Calculated properties

We ran r2SCAN on dissolved W in dititanium nitride (#136) (chemical potentials bounded by the elemental phases or spontaneous vacancy formation, competing compounds not considered) (remark: this method missed its lab check) and found that its activation energy for Ti-vacancy-mediated diffusion at equilibrium under Ti-rich conditions, referenced to the most stable site is 7.24 eV and its activation energy for Ti-vacancy-mediated diffusion at equilibrium under N-rich conditions, referenced to the most stable site is 5.04 eV.

We ran RPBE on r2SCAN geometries on dissolved W in RuTi (Pm-3m) (rich limits set by the pure elements or spontaneous vacancies, ignoring other compounds) (remark: the same calculation in r2SCAN missed its lab check) and found that its activation energy for Ti-vacancy-mediated diffusion at equilibrium under Ru-rich conditions, referenced to the most stable site is 5.15 eV and its activation energy for Ti-vacancy-mediated diffusion at equilibrium under Ti-rich conditions, referenced to the most stable site is 8.46 eV.

We ran RPBE on r2SCAN geometries on dissolved Ni in titanium disilicide (#70) (chemical potentials bounded by the elemental phases or spontaneous vacancy formation, competing compounds not considered) (remark: the same calculation in r2SCAN missed its lab check; this route is in doubt) and found that its activation energy for Ti-vacancy-mediated diffusion at equilibrium under Ti-rich conditions, referenced to the most stable site is 8.95 eV and its activation energy for Ti-vacancy-mediated diffusion at equilibrium under Si-rich conditions, referenced to the most stable site is 5.66 eV.

When dissolved Al in titanium nitride (#225) (chemical potentials bounded by the elemental phases or spontaneous vacancy formation, competing compounds not considered) is calculated with r2SCAN (remark: this method missed its lab check), the activation energy for Ti-vacancy-mediated diffusion at equilibrium under Ti-rich conditions, referenced to the most stable site is 5.89 eV, the activation energy for N-vacancy-mediated diffusion at equilibrium under Ti-rich conditions, referenced to the most stable site is 7.59 eV, the activation energy for Ti-vacancy-mediated diffusion at equilibrium under N-rich conditions, referenced to the most stable site is 3.68 eV and the activation energy for N-vacancy-mediated diffusion at equilibrium under N-rich conditions, referenced to the most stable site is 14.23 eV.